Simulation summary

compound	case	theory	remark	adsorption energy (negative if bound) [eV]
OH on clean Mo(110)	coverage 0.89 per nm², intact	rev-vdW-DF2	the same calculation in r2SCAN+rVV10 missed its lab check	-4.51